Simulation summary

| compound | space group | theory | result |
|---|---|---|---|
| Co1 Pd1 Ti1 Zr1 | P4mm | r2SCAN meta-GGA | nearest-neighbour Ti–Co distance 2.53 Å; nearest-neighbour Ti–Pd distance 2.67 Å; nearest-neighbour Zr–Co distance 2.82 Å |
| As1 Po3 Tl3 | R3m | r2SCAN+rVV10 | nearest-neighbour As–Po distance 2.72 Å; nearest-neighbour Tl–Po distance 3.43 Å |
| Ge4 Mg7 Sr3 | C2/m | r2SCAN meta-GGA | nearest-neighbour Mg–Ge distance 2.74 Å; nearest-neighbour Sr–Ge distance 3.28 Å |
| Br6 Cs2 Hg2 U1 | C2/m | r2SCAN+rVV10 | nearest-neighbour U–Br distance 2.79 Å; nearest-neighbour Hg–Br distance 3.42 Å; nearest-neighbour Cs–Br distance 3.64 Å |
| Ce3 Cl3 O6 W1 | P6_3/m | r2SCAN+U | nearest-neighbour W–O distance 1.93 Å; nearest-neighbour Ce–O distance 2.40 Å; nearest-neighbour Ce–Cl distance 2.98 Å |
| Cs3 Np2 Se6 Zr1 | C2/m | r2SCAN+rVV10 | nearest-neighbour Zr–Se distance 2.76 Å; nearest-neighbour Np–Se distance 2.93 Å; nearest-neighbour Cs–Se distance 3.51 Å |
| Am1 Cu2 La3 O10 Ra2 | Amm2 | r2SCAN+U | nearest-neighbour Cu–O distance 1.95 Å; nearest-neighbour Am–O distance 2.33 Å; nearest-neighbour La–O distance 2.39 Å; nearest-neighbour Ra–O distance 2.95 Å |
| Al1 Rh7 | Fm-3m | r2SCAN meta-GGA | nearest-neighbour Rh–Al distance 2.68 Å; nearest-neighbour Rh–Rh distance 2.68 Å |